Computed values

a mean-field microkinetic model on RPBE//rev-vdW-DF2 (worse than guessing on published processes) predicts that thermal ALD of Ru on Ru(0001) from Ru(acac)2(CO)2, then H2 (doses: 10 Pa for 2 s then 100 Pa for 10 s, with 5 s purges, acac: acetylacetonate) (remark: this model missed its lab check; the model has no sink for the precursor's carbon, so any that stays limits growth; no growth of Ru; that may be false, as this functional puts deposition too far uphill) has a net Ru atom uptake per ALD cycle at 100 °C of 0.00 atoms/nm², a net Ru atom uptake per ALD cycle at 200 °C of 0.00 atoms/nm², a net Ru atom uptake per ALD cycle at 300 °C of 0.00 atoms/nm² and a net Ru atom uptake per ALD cycle at 400 °C of 0.00 atoms/nm².